DFT results

monolayer Pt/Ir(111) surface with oxygen adsorbed from 30 L of O2 at 400 K
functional: kinetic Monte Carlo on BEEF-vdW (VASP)
O adatom coverage: 0.00 ML

Sb for Si in plane 2 (site 3, with 1 Ti and 4 Si as neighbours) at a contact of amorphous Ti0.50Si0.50 on Si, sample 17
functional: r²SCAN (VASP, relaxed, spin orbit: False)
segregation energy relative to the bulk: -0.583 eV
shift in the Schottky barrier for electrons: -0.190 eV
dopant-induced volume change ΔV: 10.8 Å^3

sulfur diffusion step across site 1 (Si–O–Si = 114°) of amorphous SiO2 network model B at a strain of -2.1% and a charge of -1, following Si(IV)–O–Al with Al substituted for Si(IV)
functional: PET-MAD (a learned potential)
ΔE of the hop: -0.0818 eV
Em: 1.07 eV

B hopping along O-Ge(for Si⁴⁺)-O at a thick rough Si(001)/SiO2 interface, model C (around 24: Si-O-Si 136° and 125°) at -2.0% strain with charge +1
functional: PET-MAD (a learned potential)
ΔE of the hop: -0.643 eV
Em: 1.45 eV

Σ9(221) GB in copper containing a monovacancy at the large-volume site
functional: PET-MAD (a learned potential)
GB segregation energy E_seg per defect: -1.14 eV
GB energy: 0.915 J/m^2
grain boundary expansion: 0.326 Å

expulsion of CF3COF from F3Si–OCF2CF3
functional: CCSD(T) at the basis limit
energy barrier: 1.450 eV
E(products) − E(reactants): -0.185 eV

O/Ru(0001) (15 L O2 at 400 K)
functional: kinetic Monte Carlo on BEEF-vdW (Quantum ESPRESSO, hop ceiling: 5)
O adatom coverage: 0.67 ML

hydrogen diffusing through the Si⁰-Si³⁺-O linkage in model H of the SiO2/Si(110) interface (entry 52, with Si-Si distance 2.31 Å and Si-O-Si bond angle 146°)
functional: r²SCAN (CP2K, on a learned potential's structure)
ΔE of the hop: 0.401 eV
Em: 1.44 eV

Ru Σ7(0001) twist GB with C_Ru at the compressed site
functional: PET-MAD (a learned potential)
GB segregation energy E_seg per defect: 0.0219 eV
grain boundary expansion: 0.373 Å

C-doped W Σ3(111) grain boundary (interstitial site 1)
functional: r²SCAN (CP2K, on a learned potential's structure)
RA: 1.860 fΩ m²

wide sample 1 of the contact of amorphous Ti0.50Si0.50 on silicon with Si replaced by In at plane 3, site 1 (4 Si neighbours)
functional: r²SCAN (VASP, relaxed)
segregation energy relative to the bulk: -0.782 eV
shift in the Schottky barrier for electrons: 0.141 eV
dopant-induced volume change ΔV: 8.79 Å^3

boron impurity replacing the silicon atom at site 4 (surrounded by 2 Ti and 3 Si) in atomic plane 2 of sample 13 of an amorphous Ti0.50(Si,Ge)0.50 contact to Si0.5Ge0.5
functional: r²SCAN (VASP, relaxed)
segregation energy relative to the bulk: 0.343 eV
shift in the Schottky barrier for electrons: 0.0712 eV
dopant-induced volume change ΔV: -13.5 Å^3

O/Ce(111) at -4.8% strain
functional: PET-MAD (a learned potential)
E_ads(O) at 1/4 ML: -6.31 eV
O adsorption energy (θ = 1/4 → 1/2 ML): -6.16 eV
energy of adsorption of additional oxygen from 1/2 up to 1 monolayer coverage: -4.54 eV
perpendicular stretch frequency ν⊥ of O adatoms at 1/4 ML: 310 cm⁻¹

silicon contacted by amorphous Pt0.50Si0.50 (sample 4) with In in place of Si at site 1 of plane 4 (4 neighboring Si atoms)
functional: r²SCAN (VASP, relaxed, spin orbit: False)
segregation energy relative to the bulk: -0.0275 eV
shift in the Schottky barrier for electrons: 0.162 eV
dopant-induced volume change ΔV: 2.13 Å^3

Ge diffusion via the O–Si⁴⁺–O path around site 4 (∠Si–O–Si = 124° and 127°) in Si(111)/SiO2 interface model A at a strain of -5.0%
functional: PET-MAD (a learned potential)
formation energy (reference: atom in c-Si): 5.37 eV
ΔE of the hop: 0.0232 eV

Pb migrating along the Si⁰–Si³⁺–O path at the Si(001)/SiO2 interface (model A, entry 5, Si–Si distance 2.33 Å, Si–O–Si angle 131°) under +7.5% strain
functional: PET-MAD (a learned potential)
formation energy (reference: atom in c-Si): 1.34 eV
ΔE of the hop: 1.60 eV

Si hopping along O-Sn(for Si⁴⁺)-O at a Si(110)/SiO2 interface, model B (around 1: Si-O-Si 123° and 124°)
functional: PET-MAD (a learned potential)
formation energy (reference: atom in c-Si): 2.49 eV
ΔE of the hop: -2.78 eV

S-on-Ge substitution with 2 Ni and 3 Ge neighbours in the film of the a-Ni0.50Ge0.50-on-Ge contact (site 2, sample 3)
functional: r2SCAN
dopant-induced volume change ΔV: -3.85 Å^3
energy remaining after the dopant is removed: 0.00065 eV
size of the volume change retained after the dopant is taken out: 0.045 Å^3

O-covered Re monolayer on Re/Al(111)
functional: BEEF-vdW (Quantum ESPRESSO, free layers: 2, layers: 5)
E_ads(O) at 1/4 ML: -3.59 eV
O adsorption energy (θ = 1/4 → 1/2 ML): -3.63 eV
energy of adsorption of additional oxygen from 1/2 up to 1 monolayer coverage: -3.16 eV
work function change at 1/4 ML: 0.07 eV

chemisorbed oxygen on Os(0001)
functional: the mean of r²SCAN and BEEF-vdW
E_ads(O) at 1/4 ML: -2.55 eV
O adsorption energy (θ = 1/4 → 1/2 ML): -2.06 eV
energy of adsorption of additional oxygen from 1/2 up to 1 monolayer coverage: -1.43 eV
work function change at 1/4 ML: 0.01 eV
perpendicular stretch frequency ν⊥ of O adatoms at 1/4 ML: 507 cm⁻¹
energy to exchange the top two layers with adsorbed oxygen: 0.00 eV/atom

reaction of F2(H3SiO)Si-OCF3 with one HF molecule
functional: OrbMol (a learned potential, on PBE0 structures)
energy barrier: 1.009 eV
E(products) − E(reactants): -0.413 eV

Si hopping along Si²⁺-O-C(for Si⁴⁺) at a Si(001)/SiO2 interface, model B (across 20: Si-O-Si 149°) at +1.4% strain
functional: PET-MAD (a learned potential)
ΔE of the hop: -0.609 eV
Em: 0.419 eV

O/Be(0001) at -1.2% strain
functional: PET-MAD (a learned potential)
E_ads(O) at 1/4 ML: -4.43 eV
O adsorption energy (θ = 1/4 → 1/2 ML): -4.30 eV
energy of adsorption of additional oxygen from 1/2 up to 1 monolayer coverage: -2.41 eV
perpendicular stretch frequency ν⊥ of O adatoms at 1/4 ML: 497 cm⁻¹

B diffusion path Ge–O–C across bridge 19 (∠Si–O–Si = 148°) in +5.0%-strained Si(001)/SiO2 interface model B with Ge and C substituting for Si²⁺ and Si³⁺ respectively
functional: PET-MAD (a learned potential)
formation energy (reference: atom in c-Si): 1.19 eV
ΔE of the hop: -0.570 eV